Computed values

1. amorphous 2:3:1 indium-gallium-zinc oxide, O atom (bonded to 2 In and 1 Ga; to 3 In and 1 Ga without the defect; 2.51 Å from the defect) at interstitial H (charge -1; as a hydroxyl; nearest metals Ga at 2.4 Å, Ga at 2.5 Å, In at 2.6 Å, Ga at 2.7 Å and In at 2.9 Å): r2SCAN (remark: not checked against measurements; a learned potential made the glass; it may ionize in a larger cell; metals trap two of the electrons, and in HSE06 such forms are almost never as stable as charge +1; without the cell's charged background, about 0.2 eV higher per unit of positive charge; with the core hole its sign may differ) initial-state O 1s core-level shift (CLS) from the mean O binding energy in the defect-free film -0.25 eV, initial-state oxygen 1s core-electron binding energy minus that of the same atom without the defect -0.18 eV
2. amorphous 1:4:1 indium-gallium-zinc oxide, O atom (bonded to 3 Ga; 3.16 Å from the defect) at an O vacancy holding two H (charge +2; as one H on metal and a hydroxyl; the missing O was bonded to 1 In, 1 Ga and 1 Zn; nearest metals Ga at 2.0 Å, In at 2.2 Å, Zn at 2.2 Å, Ga at 3.2 Å and Ga at 3.8 Å): r2SCAN (remark: not checked against measurements; a learned potential made the glass; without the cell's charged background, about 0.2 eV higher per unit of positive charge; with the core hole its sign may differ) initial-state O 1s core-level shift (CLS) from the mean O binding energy in the defect-free film 0.07 eV, initial-state oxygen 1s core-electron binding energy minus that of the same atom without the defect 0.08 eV
3. a-Ga-Zn-O (cation ratio Ga:Zn = 5:1), O atom (bonded to 3 Ga; 3.84 Å from the defect) at interstitial H (charge +1; as a hydroxyl; nearest metals Ga at 2.3 Å, Zn at 2.3 Å, Ga at 2.7 Å, Ga at 3.0 Å and Ga at 3.6 Å): r2SCAN (remark: not checked against measurements; a learned potential made the glass; without the cell's charged background, about 0.2 eV higher per unit of positive charge; with the core hole its sign may differ) initial-state O 1s core-level shift (CLS) from the mean O binding energy in the defect-free film 0.38 eV, initial-state oxygen 1s core-electron binding energy minus that of the same atom without the defect -0.06 eV
4. am-In<sub>2</sub>O<sub>3</sub>, O atom (bonded to 4 In; 3.66 Å from the defect) at two interstitial H from a split H2 (charge 0; as one H on metal and a hydroxyl; the metals nearest to either H are In at 1.7 Å, In at 2.7 Å, In at 2.8 Å, In at 2.9 Å and In at 3.2 Å): r2SCAN (remark: not checked against measurements; a learned potential made the glass; includes a lasting rearrangement of the glass; with the core hole its sign may differ) initial-state O 1s core-level shift (CLS) from the mean O binding energy in the defect-free film 0.42 eV, initial-state oxygen 1s core-electron binding energy minus that of the same atom without the defect 0.06 eV